Task: estimate the HSE06 ΔSCF on r2SCAN+rVV10 geometries result for a Zr atom (in C9H17N2Zr; bonded to 2 N and 5 C, and to O of the surface) of reacted ZrCp(NMe2)3 (split into C9H17N2Zr (on O and Zn) and C2H6N (on Ga)) on clean surface of InGaZnO$_4$ in the amorphous phase (θ = 0.86 nm⁻²) (remark: its lab check passed, but had no case like this; one small patch, and a learned potential made the glass; its calibration, in a metal, may not carry over; other products may be lower; less sure, as electrons probably drifted into a level that the hole pulls down; less sure for a transition metal in a compound).
Answer: core-level Zr 3d5/2 binding energy (from the vacuum level of the adsorbate-free surface, calibrated to one measured line) 187.58 eV